Calculated properties

compound  space group  case  functional  energy of defect formation with the Fermi level at the gap centre [eV]
La2CuGaSe5  Cmc21  Cu vacancy, in the growth that favours it most  r2SCAN+rVV10 with HSE06 band edges  0.17
Y3Cu3Sb4  I-43d  interstitial Sb, in the growth that favours it most  r2SCAN with HSE06 band edges  3.23